Simulation summary

formula & symmetry & method & remark & result \\
\hline
Ca$_4$Nb$_2$S$_9$ & No. 176 & HSE06 & - & computed bandgap energy 2.48 eV \\
AsMgPd$_2$ & No. 225 & r²SCAN-L & - & heat of formation -0.44 eV atom⁻¹ \\
ordered Mg$_{0.5}$Cd$_{0.5}$S & No. 156 & r2SCAN & without LO-TO splitting & highest optical phonon frequency at Γ 332 cm^-1 \\
As$_4$Ti$_3$ & No. 220 & PBEsol & - & electronic DOS in a window of about ±0.4 eV centered on the Fermi energy 0.486 states/eV per atom \\
ZrTiZn2Cu2In2 & P-4m2 & PBEsol & - & resistivity ρ at 300 K 34.9 uOhm cm \\
B$_2$Fe$_2$Ga & No. 10 & TPSS & - & magnetization M 0.56 Bohr magnetons per atom \\
Cu$_5$Sn & No. 5 & PBEsol & - & e-ph coupling constant 0.281; electron mean free path at 300 K 15.70 nm \\
LaRuCoB2 & I-4m2 & r2SCAN & - & average volume per atom 14.6 Å3/atom \\